[PBEsol] Cu₂Mo (space group C2/c): Cu-site bond length averaged over the 12 nearest neighbours = 2.643 Å
[PBEsol+U] ScNi4Ag (space group F-43m), on the lattice of NdNi4Ag: N(E) within ~0.2 eV of E_F = 1.188 states/eV per atom